Calculated properties

Calculations on Tl2OBr2Cl2 (space group I4/mmm) with r2SCAN+rVV10 yield a magnetic moment of 0.00 μB per atom.
With PBE-D3, we obtain for HF with formic acid, 250 °C, 10000 Pa (remark: the pressure is the additive's, beside 1,000 Pa of HF) a fractional contribution of the additive to the nitride etch rate of 0.96, an ETS (additive-assisted, on oxide) of 0.03 eV, a log10 of the nitride etch rate in nm/min of 0.88 and a log10 of the selectivity ratio in favor of nitride of 4.30.
With HSE06 momentum matrix elements and transition energies, we obtain for C-doped Al5Ga31N36 a radiative electron-capture coefficient Cn of 0.556 10⁻¹³ cm³/s.
With HSE (32% exact exchange) with Kumagai-Oba charge correction, we obtain for Al32Ga14B2N48 doped with selenium and strained to −2% a depth of the thermodynamic transition level ε(+/−) of 0.436 eV, a U_eff of 0.268 eV and a Franck-Condon ionization energy of 1.41 eV.